tetragonal NbFeAl2 (No. 123) by r²SCAN => elastic stiffness constant C11 284 GPa, elastic stiffness constant C12 72.2 GPa, elastic stiffness constant C13 97.3 GPa, elastic stiffness constant C33 226 GPa, elastic stiffness constant C44 121 GPa, elastic stiffness constant C66 89.5 GPa
orthorhombic YCo4Ge (No. 65) by r²SCAN => average Bader volume per Y atom 14.5 Å^3, average Bader volume per Co atom 13.4 Å^3, average Bader volume per Ge atom 18.7 Å^3
Rb3Nb6SBr17 (C2/c) by r2SCAN+rVV10 => effective hole mass 5° away from the [10−1] direction 0.72 m₀, effective hole mass 27° away from the [101] direction 2.9 m₀
monoclinic BaAm(PO4)2 (No. 15) by r²SCAN => μ_Am 4.80 μ_B
tetragonal Sr2ScPt7P3 (No. 119) by r²SCAN => mean net atomic charge of Sr from Bader analysis 1.42 e, mean net atomic charge of Sc from Bader analysis 1.75 e, mean net atomic charge of Pt from Bader analysis -0.58 e, mean net atomic charge of P from Bader analysis -0.18 e
Mn2Se3S (Pm) by r2SCAN+rVV10 => elastic stiffness constant C11 117 GPa, elastic stiffness constant C12 26.6 GPa, elastic stiffness constant C13 22.4 GPa, elastic stiffness constant C22 114 GPa, elastic stiffness constant C23 23.6 GPa, elastic stiffness constant C33 28.2 GPa
orthorhombic C10H4AgN2S8 (No. 58) by r2SCAN+rVV10 => real dielectric function ε1(633 nm) 4.3, imaginary part of the dielectric function at 633 nm 0.18
orthorhombic CuP4S3I (No. 64) by r2SCAN+rVV10 => mean net atomic charge of Cu from Bader analysis 0.38 e, mean net atomic charge of P from Bader analysis 0.47 e, mean net atomic charge of S from Bader analysis -0.62 e, mean net atomic charge of I from Bader analysis -0.41 e
orthorhombic BaPtZn4 (No. 51) by r²SCAN => mean net atomic charge of Ba from Bader analysis 1.20 e, mean net atomic charge of Pt from Bader analysis -1.29 e, mean net atomic charge of Zn from Bader analysis 0.02 e
TiFe2Pt (P4/mmm) by r²SCAN => Ti-site Vzz 0.43 ×10²¹ V/m², asymmetry parameter of the electric field gradient at Ti 0.00, magnitude of the Ti quadrupole coupling constant 2.60 MHz, Ti NQR frequency ν_NQR (highest line) 0.557 MHz, Fe-site Vzz 3.06 ×10²¹ V/m², asymmetry parameter of the electric field gradient at Fe 0.98
CaNiAlSi2 (I-4m2) by r²SCAN => elastic stiffness constant C11 178 GPa, elastic stiffness constant C12 51.6 GPa, elastic stiffness constant C13 60.3 GPa, elastic stiffness constant C33 223 GPa, elastic stiffness constant C44 74.7 GPa, elastic stiffness constant C66 49.4 GPa
triclinic Ti5O8 (No. 1) by r2SCAN+U => effective hole mass 22° away from the [110] direction 7.3 m₀, effective hole mass 25° away from the [1−1−1] direction 13 m₀, effective hole mass 9° away from the [01−1] direction 21 m₀